Calculations on the initial uptake of (1-ethyl-1,4-cyclohexadiene)(ethylbenzene)ruthenium after the inhibitor 3-hexyne (100 Pa; a full layer wherever it stays) on adsorbate-free TiN(100) paired with non-crystalline SiO2 bearing 4.1 OH per square nanometre (precursor pressure of 10 Pa) with transition-state theory on r²SCAN+rVV10 (no better than guessing on published processes) (remark: this method missed its lab check on sticking probabilities; first steps on ideal surfaces, not a film's selectivity; one patch of a glass that a learned potential made; the limits are for a further step that takes 1 s or no time; the reference surface relaxed to a lower form; the slab has a lower form; this approach missed its lab check on selectivity; uptake on SiO2 is rough; uptake on TiN(100) may be too low) yield a lower bound of log10 of the TiN(100)-to-SiO2 uptake-rate ratio at 150 °C of -43.9, a lower bound of log10 of the TiN(100)-to-SiO2 uptake-rate ratio at 250 °C of -36.2, a lower bound of log10 of the TiN(100)-to-SiO2 uptake-rate ratio at 350 °C of -30.5, an upper-bound log10 uptake-rate ratio TiN(100)/SiO2 at 150 °C of -39.5, an upper-bound log10 uptake-rate ratio TiN(100)/SiO2 at 250 °C of -29.0 and an upper-bound log10 uptake-rate ratio TiN(100)/SiO2 at 350 °C of -22.9.